When the reaction Rh(cod)(Cp)* → Rh(cod)* + (Cp)* on Rh(211) precovered with 7.3 CO per nm² (1.78 nm² cell, cod: 1,5-cyclooctadiene) is calculated with r2SCAN+rVV10//rev-vdW-DF2 (remark: the same calculation in rev-vdW-DF2 missed its lab check on clean surfaces' barriers; an adsorbate's ring lies on the surface, and has nearly left its metal; the slab's lower magnetic state isn't used), the activation energy (E_a) relative to the adsorbed reactant state is 0.07 eV. When dissociation of adsorbed CH3CH(CH3)NH2 into CH3CH(CH2)NH2* and H* on Al-terminated NiAl(100) is calculated with optB88-vdW//rev-vdW-DF2 (remark: the same calculation in rev-vdW-DF2 missed its lab check), the activation energy (E_a) relative to the adsorbed reactant state is 1.06 eV and the saddle-point energy with respect to the gaseous reactant is -0.50 eV. We ran RPBE//rev-vdW-DF2 on the reaction Ni(cyclo[CCHCHCHCH])(Cp)* → Ni(Cp)* + cyclo[CCHCHCHCH]* on Al-terminated Ni2Al3(10-11) (remark: the barrier may be too low, as DFT didn't follow the whole path) and found that its activation energy (E_a) relative to the adsorbed reactant state is 0.31 eV. We ran RPBE//rev-vdW-DF2 on the surface reaction SiF4_ad → SiF3_ad + F_ad on Si-terminated TaSi2(10-12) in the presence of 3.9 coadsorbed Cl per nm² (lateral cell area: 1.53 nm²) and found that its activation energy (E_a) relative to the adsorbed reactant state is 0.91 eV, its activation energy of the reverse reaction from the separately adsorbed products is 0.88 eV, its saddle-point energy with respect to the gaseous reactant is 1.00 eV and its difference in gas-referenced transition-state energy between the covered and clean surfaces (covered − clean) is -0.06 eV. When the breakup of surface-bound IrCl(CO)3 into adsorbed IrCl(CO)2 and CO fragments on the (111) face of iridium already carrying 3.9 C2H5 per square nanometer (lateral cell area: 1.03 nm²) is calculated with rev-vdW-DF2 (remark: this method missed its lab check on clean surfaces' barriers; the layer rearranges into a higher form than its reference, and a lower one may exist; an adsorbed state may be short-lived; it may split as it lands), the activation energy (E_a) relative to the adsorbed reactant state is 0.30 eV. We ran RPBE//rev-vdW-DF2 on CH3CH2I* dissociation to CH3CHI* and H* on the Mo(110) surface with 2.3 preadsorbed EtCp ligands per nm² (lateral cell area: 1.75 nm²) (remark: a reactant or product has no intact minimum; further bonds break past the saddle; the reactant is unbound in this method, so this means little) and found that its activation energy (E_a) relative to the adsorbed reactant state is 1.59 eV. We ran r2SCAN+rVV10//rev-vdW-DF2 on the reaction Ta((CH3)3CN)(N(CH3)2)2(NH2)* → Ta((CH3)3CN)(N(CH3)2)(NH2)* + N(CH3)2* on N-terminated ε-TaN(10-11) (remark: the same calculation in rev-vdW-DF2 missed its lab check) and found that its activation energy (E_a) relative to the adsorbed reactant state is 0.46 eV. When the reaction SiCl2I* → SiCl2* + I* on Si-terminated HfSi(210) (axes b < c < a) is calculated with r2SCAN+rVV10//rev-vdW-DF2 (remark: the same calculation in rev-vdW-DF2 missed its lab check), the activation energy (E_a) relative to the adsorbed reactant state is 0.08 eV. We ran optB88-vdW//rev-vdW-DF2 on the reaction SiH3CH3* → CH3* + SiH3* on Co/Si-terminated CoSi(100) precovered with 1.9 (EtCp) per nm² (lateral cell area: 1.56 nm²) (remark: the same calculation in rev-vdW-DF2 missed its lab check on clean surfaces' barriers; it may split as it lands) and found that its activation energy (E_a) relative to the adsorbed reactant state is 1.00 eV. When the reaction Ru(chd)(CO)2* → Ru(CO)2* + chd* on Al/Ru-terminated RuAl(110) (chd: 1,3-cyclohexadiene) is calculated with rev-vdW-DF2 (remark: this method missed its lab check; DFT didn't follow the whole path), the activation energy (E_a) relative to the adsorbed reactant state is 1.17 eV. When bond scission SiH4* → SiH3* + H* on Ru/Si-terminated CsCl-structure RuSi(110) bearing 3.1 coadsorbed PF3 per nm² (lateral cell area: 0.97 nm²) is calculated with RPBE//rev-vdW-DF2, the activation energy (E_a) relative to the adsorbed reactant state is 0.32 eV, the activation energy of the reverse reaction from the separately adsorbed products is 0.41 eV, the saddle-point energy with respect to the gaseous reactant is -0.12 eV and the difference in gas-referenced transition-state energy between the covered and clean surfaces (covered − clean) is 0.41 eV. We ran rev-vdW-DF2 on the reaction MoCl* → Mo* + Cl* on Si-terminated Mo3Si(110) precovered with 5.9 O per nm² (lateral cell area: 1.35 nm²) (remark: this method missed its lab check on clean surfaces' barriers; the barrier may be too high, as the path starts above the reactants' lowest state; the layer rearranges into a higher form than its reference, and a lower one may exist) and found that its activation energy (E_a) relative to the adsorbed reactant state is 1.12 eV and its difference in gas-referenced transition-state energy between the covered and clean surfaces (covered − clean) is -0.03 eV. We ran RPBE//rev-vdW-DF2 on the reaction Ni(CH2CHCH2)(Cp)* → Ni(Cp)* + CH2CHCH2* on Ni/Si-terminated NiSi(111) precovered with 3.5 CH3 per nm² (lateral cell area: 1.16 nm²) (remark: the layer rearranges into a higher form than its reference, and a lower one may exist; DFT didn't follow the whole path; the reactant is unbound in this method, so this means little) and found that its activation energy (E_a) relative to the adsorbed reactant state is 0.54 eV. When the SiFI2* → SiI2* + F* elementary reaction on Si-terminated ZrSi2 ((021) facet, axes c < a < b) is calculated with r2SCAN+rVV10//rev-vdW-DF2 (remark: the same calculation in rev-vdW-DF2 missed its lab check), the activation energy (E_a) relative to the adsorbed reactant state is 0.93 eV. We ran r2SCAN+rVV10//rev-vdW-DF2 on the reaction MoH2Cp2* → MoH2(Cp)* + (Cp)* on Si-terminated tetragonal MoSi2(112) precovered with 3.0 (Cp) per nm² (lateral cell area: 1.65 nm²) (remark: the same calculation in rev-vdW-DF2 missed its lab check on clean surfaces' barriers; the saddle has no imaginary mode on a rigid slab; the search may have missed a lower arrangement of the layer; a lower path may have been missed; DFT didn't follow the whole path) and found that its activation energy (E_a) relative to the adsorbed reactant state is 2.02 eV and its saddle-point energy with respect to the gaseous reactant is 0.93 eV. We ran r2SCAN+rVV10//rev-vdW-DF2 on the SiH3N(CH3)2* → N(CH3)2* + SiH3* step on Si-terminated C54 TiSi2(111) at an Cl pre-coverage of 10.3 nm⁻² (lateral cell area: 1.36 nm²) (remark: the same calculation in rev-vdW-DF2 missed its lab check on clean surfaces' barriers; the surface itself rearranges; the layer rearranges into a lower form than its reference; it may split as it lands; the layer has a lower arrangement that the search missed; the barrier may be too high, as the path starts above the reactants' lowest state; counts from the reactant's rearranged layer; the top may be too high, as its layer is in a higher form than the reactant's; may include a further rebuilding of the surface; DFT didn't follow the whole path) and found that its activation energy (E_a) relative to the adsorbed reactant state is 2.77 eV.